According to LDA, K3SO2 (P3) has a computed bandgap energy of 1.71 eV.
At the HSE06 level, a (111) slab of diamond (C) (12.3 Å thick hydrogen-passivated film) shows a computed bandgap energy of 3.31 eV. As measured, C (diamond, Fd-3m) has a band gap of 5.47 eV (undoped).